First-principles data

optB88-vdW//rev-vdW-DF2 predicts that the surface reaction SiCl2CH3_ads → CH3_ads + SiCl2_ads on C54 TiSi2(111), Si termination (remark: not checked against measurements) has an energy change of the surface reaction, each species adsorbed on its own of 0.40 eV.